First-principles data

ωB97M-V/SMD//B3LYP-D4 run on H3PO4-assisted hydrolysis of the Si–O bond in the SiO2 cluster model Si(OH)3-OSi(OH)3 in aqueous solution, 3 further explicit waters, etchant at 1 mol/L, associative path (remark: this method missed its lab check; a lower path may exist) finished: gas-phase electronic term ΔE‡_gas of the Gibbs energy of activation at 25 °C = -34.6 kJ mol⁻¹, ΔΔG‡_solv (continuum model, 25 °C) = 55.1 kJ mol⁻¹, contribution of the zero-point energy change to the free energy of activation at 25 °C = 6.6 kJ mol⁻¹, thermal enthalpy correction to ΔG‡ (excluding ZPE) at 25 °C = -5.7 kJ mol⁻¹, entropy correction (-TΔS) to the Gibbs activation energy at 25 °C = 69.5 kJ mol⁻¹
ωB97M-V/SMD//B3LYP-D4 run on the aqueous cleavage of the Si-Sn bond of SiF3-SnH3 (a cluster model of SiGeSn) by F⁻, 3 further explicit waters, etchant at 1 mol/L, associative path (remark: this method missed its lab check; rough, as its top isn't a saddle) finished: gas-phase electronic term ΔE‡_gas of the Gibbs energy of activation at 25 °C = -70.1 kJ mol⁻¹, ΔΔG‡_solv (continuum model, 25 °C) = 41.2 kJ mol⁻¹, contribution of the zero-point energy change to the free energy of activation at 25 °C = 4.9 kJ mol⁻¹, thermal enthalpy correction to ΔG‡ (excluding ZPE) at 25 °C = 1.2 kJ mol⁻¹, entropy correction (-TΔS) to the Gibbs activation energy at 25 °C = 50.9 kJ mol⁻¹
ωB97M-V/SMD//B3LYP-D4 run on aqueous cleavage of the B-O bond of B(OH)2-OSi(OH)3 (a cluster model of borosilicate glass) by water (helped by H2PO4⁻), 3 further explicit waters, etchant at 1 mol/L, associative path (remark: this method missed its lab check) finished: gas-phase electronic term ΔE‡_gas of the Gibbs energy of activation at 25 °C = -125.6 kJ mol⁻¹, ΔΔG‡_solv (continuum model, 25 °C) = 100.2 kJ mol⁻¹, contribution of the zero-point energy change to the free energy of activation at 25 °C = -2.5 kJ mol⁻¹, thermal enthalpy correction to ΔG‡ (excluding ZPE) at 25 °C = -4.3 kJ mol⁻¹, entropy correction (-TΔS) to the Gibbs activation energy at 25 °C = 64.4 kJ mol⁻¹
ωB97M-V/SMD//B3LYP-D4 run on HBr-induced splitting of In(OH)2(H2O)-SbH2 (InSb model cluster) at its In–Sb bond under aqueous conditions, 3 further explicit waters, etchant at 1 mol/L, its parts already together, direct path with no adduct (remark: this method missed its lab check; a lower path may exist; the metal has fewer neighbors than in many solids, so may react far more easily than its film; the metal may hold too few waters; ωB97M-V's barriers on metals are below measured ones) finished: gas-phase electronic term ΔE‡_gas of the Gibbs energy of activation at 25 °C = 229.2 kJ mol⁻¹, ΔΔG‡_solv (continuum model, 25 °C) = -64.7 kJ mol⁻¹, contribution of the zero-point energy change to the free energy of activation at 25 °C = -19.0 kJ mol⁻¹, thermal enthalpy correction to ΔG‡ (excluding ZPE) at 25 °C = -1.1 kJ mol⁻¹, entropy correction (-TΔS) to the Gibbs activation energy at 25 °C = 1.5 kJ mol⁻¹
ωB97M-V/SMD//B3LYP-D4 run on aqueous cleavage of the Si-O bond of Si(OH)2(O⁻)-OSiH3 (a cluster model of SiO2 in an alkali) by water, 3 further explicit waters, in pure water, associative path (remark: this method missed its lab check) finished: gas-phase electronic term ΔE‡_gas of the Gibbs energy of activation at 25 °C = 14.1 kJ mol⁻¹, ΔΔG‡_solv (continuum model, 25 °C) = 33.3 kJ mol⁻¹, contribution of the zero-point energy change to the free energy of activation at 25 °C = -1.5 kJ mol⁻¹, thermal enthalpy correction to ΔG‡ (excluding ZPE) at 25 °C = -3.4 kJ mol⁻¹, entropy correction (-TΔS) to the Gibbs activation energy at 25 °C = 9.5 kJ mol⁻¹
ωB97M-V/SMD//B3LYP-D4 run on the aqueous oxidation of the Ge-Si bond of GeH3-SiH3 (a cluster model of SiGe) by HO2⁻, 3 further explicit waters, etchant at 1 mol/L, multistep oxidation (remark: this method missed its lab check; ωB97M-V's barriers for Ge and SiGe are far above those from measured etch rates) finished: gas-phase electronic term ΔE‡_gas of the Gibbs energy of activation at 25 °C = -64.2 kJ mol⁻¹, ΔΔG‡_solv (continuum model, 25 °C) = 65.0 kJ mol⁻¹, contribution of the zero-point energy change to the free energy of activation at 25 °C = 2.7 kJ mol⁻¹, thermal enthalpy correction to ΔG‡ (excluding ZPE) at 25 °C = 1.8 kJ mol⁻¹, entropy correction (-TΔS) to the Gibbs activation energy at 25 °C = 41.8 kJ mol⁻¹
ωB97M-V/SMD//B3LYP-D4 run on aqueous cleavage of the Si-Si bond of SiH-Si under the dimer of a nine-atom cage cut from Si(100) and capped with H (a cluster model of silicon) by water, 3 further explicit waters, in pure water, direct path with no adduct (remark: this method missed its lab check) finished: gas-phase electronic term ΔE‡_gas of the Gibbs energy of activation at 25 °C = 151.8 kJ mol⁻¹, ΔΔG‡_solv (continuum model, 25 °C) = -67.9 kJ mol⁻¹, contribution of the zero-point energy change to the free energy of activation at 25 °C = -1.5 kJ mol⁻¹, thermal enthalpy correction to ΔG‡ (excluding ZPE) at 25 °C = -1.0 kJ mol⁻¹, entropy correction (-TΔS) to the Gibbs activation energy at 25 °C = 47.4 kJ mol⁻¹
ωB97M-V/SMD//B3LYP-D4 run on OH⁻-mediated Ga–Sb bond scission in the GaSb model cluster Ga(OH)2(H2O)-SbH2 in water, 3 further explicit waters, etchant at 1 mol/L, hydrolysis (remark: this method missed its lab check; the metal has fewer neighbors than in many solids, so may react far more easily than its film; the metal may hold too few waters; ωB97M-V's barriers on metals are below measured ones) finished: gas-phase electronic term ΔE‡_gas of the Gibbs energy of activation at 25 °C = 72.0 kJ mol⁻¹, ΔΔG‡_solv (continuum model, 25 °C) = 21.3 kJ mol⁻¹, contribution of the zero-point energy change to the free energy of activation at 25 °C = -17.8 kJ mol⁻¹, thermal enthalpy correction to ΔG‡ (excluding ZPE) at 25 °C = -0.7 kJ mol⁻¹, entropy correction (-TΔS) to the Gibbs activation energy at 25 °C = 1.1 kJ mol⁻¹
ωB97M-V/SMD//B3LYP-D4 run on the aqueous cleavage of the Si-Cl bond of Si(SiH3)3-Cl (a cluster model of silicon after a halogen's etch) by F⁻, 1 further explicit water, etchant at 1 mol/L, associative path (remark: this method missed its lab check; rough, as its top isn't a saddle; with so few waters the separated reactants lie too high, so the etchant seems too reactive) finished: gas-phase electronic term ΔE‡_gas of the Gibbs energy of activation at 25 °C = 103.9 kJ mol⁻¹, ΔΔG‡_solv (continuum model, 25 °C) = -52.2 kJ mol⁻¹, contribution of the zero-point energy change to the free energy of activation at 25 °C = -4.9 kJ mol⁻¹, thermal enthalpy correction to ΔG‡ (excluding ZPE) at 25 °C = 1.4 kJ mol⁻¹, entropy correction (-TΔS) to the Gibbs activation energy at 25 °C = -6.9 kJ mol⁻¹
ωB97M-V/SMD//B3LYP-D4 run on the aqueous oxidation of the Ge-Sn bond of GeH3-SnH3 (a cluster model of GeSn) by peracetic acid, 3 further explicit waters, etchant at 1 mol/L, one-step oxidation (remark: this method missed its lab check; B3LYP-D4 and ωB97M-V disagree, so the saddle may be misplaced; probably too high, as this functional overestimates saddles with a long O-O bond) finished: gas-phase electronic term ΔE‡_gas of the Gibbs energy of activation at 25 °C = 107.7 kJ mol⁻¹, ΔΔG‡_solv (continuum model, 25 °C) = -13.7 kJ mol⁻¹, contribution of the zero-point energy change to the free energy of activation at 25 °C = -1.4 kJ mol⁻¹, thermal enthalpy correction to ΔG‡ (excluding ZPE) at 25 °C = 3.6 kJ mol⁻¹, entropy correction (-TΔS) to the Gibbs activation energy at 25 °C = 42.8 kJ mol⁻¹
ωB97M-V/SMD//B3LYP-D4 run on Si–Si bond cleavage in the SiGe cluster model SiH2(OH)-Si(SiH3)(GeH3)2 by OH⁻ in aqueous solution, 3 further explicit waters, etchant at 1 mol/L, direct path with no adduct (remark: this method missed its lab check) finished: gas-phase electronic term ΔE‡_gas of the Gibbs energy of activation at 25 °C = 59.3 kJ mol⁻¹, ΔΔG‡_solv (continuum model, 25 °C) = 14.2 kJ mol⁻¹, contribution of the zero-point energy change to the free energy of activation at 25 °C = -7.7 kJ mol⁻¹, thermal enthalpy correction to ΔG‡ (excluding ZPE) at 25 °C = -4.2 kJ mol⁻¹, entropy correction (-TΔS) to the Gibbs activation energy at 25 °C = 9.4 kJ mol⁻¹
ωB97M-V/SMD//B3LYP-D4 run on aqueous cleavage of the B-O bond of B(OH)2-OSi(OH)3 (a cluster model of borosilicate glass) by acetic acid, 3 further explicit waters, etchant at 1 mol/L, associative path (remark: this method missed its lab check) finished: gas-phase electronic term ΔE‡_gas of the Gibbs energy of activation at 25 °C = 6.5 kJ mol⁻¹, ΔΔG‡_solv (continuum model, 25 °C) = -12.8 kJ mol⁻¹, contribution of the zero-point energy change to the free energy of activation at 25 °C = 7.9 kJ mol⁻¹, thermal enthalpy correction to ΔG‡ (excluding ZPE) at 25 °C = -3.1 kJ mol⁻¹, entropy correction (-TΔS) to the Gibbs activation energy at 25 °C = 62.5 kJ mol⁻¹
ωB97M-V/SMD//B3LYP-D4 run on aqueous-phase hydrolysis of the In-O linkage by H3O⁺ in the In(OH)2(H2O)-OIn(OH)2(H2O) cluster representing In2O3, 3 further explicit waters, etchant at 1 mol/L, hydrolysis (remark: this method missed its lab check; the metal has fewer neighbors than in many solids, so may react far more easily than its film; the metal may hold too few waters; ωB97M-V's barriers on metals are below measured ones; forms with a further bridge, which can be much lower, were left out) finished: gas-phase electronic term ΔE‡_gas of the Gibbs energy of activation at 25 °C = 62.0 kJ mol⁻¹, ΔΔG‡_solv (continuum model, 25 °C) = -10.2 kJ mol⁻¹, contribution of the zero-point energy change to the free energy of activation at 25 °C = -2.1 kJ mol⁻¹, thermal enthalpy correction to ΔG‡ (excluding ZPE) at 25 °C = -2.9 kJ mol⁻¹, entropy correction (-TΔS) to the Gibbs activation energy at 25 °C = 5.1 kJ mol⁻¹
ωB97M-V/SMD//B3LYP-D4 run on aqueous-phase scission of the Si-C linkage by HF2⁻ in the SiF3-CH3 cluster representing an organosilicate low-κ dielectric, 2 further explicit waters, etchant at 1 mol/L, associative path (remark: this method missed its lab check) finished: gas-phase electronic term ΔE‡_gas of the Gibbs energy of activation at 25 °C = 79.1 kJ mol⁻¹, ΔΔG‡_solv (continuum model, 25 °C) = -23.7 kJ mol⁻¹, contribution of the zero-point energy change to the free energy of activation at 25 °C = 5.5 kJ mol⁻¹, thermal enthalpy correction to ΔG‡ (excluding ZPE) at 25 °C = -2.0 kJ mol⁻¹, entropy correction (-TΔS) to the Gibbs activation energy at 25 °C = 56.4 kJ mol⁻¹
ωB97M-V/SMD//B3LYP-D4 run on wet-etch step in which aqueous H3PO4 breaks the Si-O bond of SiH3-OSiH3 (a cluster representing HSQ), 3 further explicit waters, etchant at 1 mol/L, direct path with no adduct (remark: this method missed its lab check; a lower path may exist) finished: gas-phase electronic term ΔE‡_gas of the Gibbs energy of activation at 25 °C = -20.3 kJ mol⁻¹, ΔΔG‡_solv (continuum model, 25 °C) = 29.2 kJ mol⁻¹, contribution of the zero-point energy change to the free energy of activation at 25 °C = 0.1 kJ mol⁻¹, thermal enthalpy correction to ΔG‡ (excluding ZPE) at 25 °C = -3.1 kJ mol⁻¹, entropy correction (-TΔS) to the Gibbs activation energy at 25 °C = 56.4 kJ mol⁻¹
ωB97M-V/SMD//B3LYP-D4 run on the aqueous cleavage of the Si-O bond of SiF3-OB(OH)2 (a cluster model of borosilicate glass) by water, 3 further explicit waters, in pure water, associative path (remark: this method missed its lab check) finished: gas-phase electronic term ΔE‡_gas of the Gibbs energy of activation at 25 °C = -4.8 kJ mol⁻¹, ΔΔG‡_solv (continuum model, 25 °C) = -11.7 kJ mol⁻¹, contribution of the zero-point energy change to the free energy of activation at 25 °C = 4.3 kJ mol⁻¹, thermal enthalpy correction to ΔG‡ (excluding ZPE) at 25 °C = 2.4 kJ mol⁻¹, entropy correction (-TΔS) to the Gibbs activation energy at 25 °C = 38.5 kJ mol⁻¹